First-principles data

We ran HSEsol on the (010) surface of Ba4TeI4 (C2/m) (7.3 Å film) and found that its vacuum work function is 2.04 eV.

We ran WC on the (0001) surface of trigonal In2Te (P-3m1, #164) (16.6 Å slab) and found that its vacuum work function is 3.63 eV.

When the (100) surface of La4HfAs5 (I4) (9.4 Å film) is calculated with HSE06, the vacuum work function is 3.09 eV.

When a slab cut parallel to the (001) plane of TaPd2 (~12 Å thick) is calculated with TM, the vacuum work function is 5.13 eV.

When the (10-11) surface of trigonal YAlSi2 (P-3m1, #164) (16.9 Å slab) is calculated with PBEsol, the vacuum work function is 4.24 eV.

We ran r²SCAN on the (110) surface of tetragonal BaCaZn (P4/nmm, #129) (10.9 Å slab) and found that its vacuum work function is 2.53 eV.

When the (010) surface of orthorhombic Ti2TaRu3 (Cmmm, #65) (13.0 Å slab) is calculated with r²SCAN, the vacuum work function is 4.58 eV.

We ran HSEsol on the (001) surface of monoclinic Zr3NbBi (C2/m, #12) (11.0 Å slab) and found that its vacuum work function is 4.19 eV.

When the (110) surface of tetragonal WIr2In (P4/mmm, #123) (12.1 Å slab) is calculated with LDA, the vacuum work function is 4.62 eV.

We ran PBEsol on the (110) surface of tetragonal Y4ScSe4 (I4/m, #87) (12.3 Å slab) and found that its vacuum work function is 3.12 eV.

We ran vdW-DF3-opt2 on the (110) surface of cubic TaMoNiAl (F-43m, #216) (10.8 Å slab) and found that its vacuum work function is 4.66 eV.

We ran r²SCAN on the (11-20) surface of rhombohedral Mg2YCu2Ge2 (R-3m, #166) (10.5 Å slab) and found that its vacuum work function is 4.00 eV.